DFT results

At the SCAN+rVV10 level, CdInGa$_4$ (space group I$\bar{4}$m2, no. 119) (remark: doubtful: it includes the strain energy of another functional's geometry) shows a formation energy referenced to the Fd$\bar{3}$m phases of InGa$_2$ and CdGa$_2$ of -19.86 meV per atom.